Within PBE, Sr2SiCO6 [R32] (+2% biaxial strain in the (0001) plane) is found to have an average volume per atom of 16 Å³/atom.
Within PBEsol, ordered Ta0.5Nb0.5N [P-6, #174] is found to have an average volume per atom of 11 Å³/atom.
AgCu2Sn [P-6m2, #187] was studied in r2SCAN, where its average volume per atom equals 18 Å³/atom.
InAl3P2As2 [Pm] (+2.4% biaxial strain in the (001) plane) was studied in GFN1-xTB (tight binding), where its average volume per atom equals 23 Å³/atom.
SrTaNO2 [Pmm2, #25] was studied in MACE-MPA-0 (machine-learned potential) (remark: doubtful), where its average volume per atom equals 14 Å³/atom.
Within r2SCAN, ordered Sn0.2Si0.3Ge0.5 [Imm2, #44] (ε_[010] = +1.5%, uniaxial) is found to have an average volume per atom of 24 Å³/atom.
Within LDA, Na2TaNbO6 [R3, #146] is found to have an average volume per atom of 12 Å³/atom.
Within r2SCAN, Ba2YCu3O8 [P4/mmm, #123] (+1.5% equibiaxial strain in (100)) is found to have an average volume per atom of 13 Å³/atom.